A (010) slab of PtPdSi2 in Pmc21 (film thickness 12.1 Å) was studied in DFT (PBE), where its electron work function equals 4.76 eV. Within DFT-LDA, Ti3NbCo8 in P-4m2 is found to have an average DOS within approximately ±0.4 eV of the Fermi level of 1.415 states/eV per atom. A (10-10) slab of Al2Cu in P-3m1 (film thickness 12.3 Å) was studied in PET-OMat-S (machine-learned potential), where its surface formation energy equals 1.03 J/m^2. Within DFT (r2SCAN), Cu3TaSeS3 in R3m is found to have a conduction-band effective mass of 1.18 mₑ.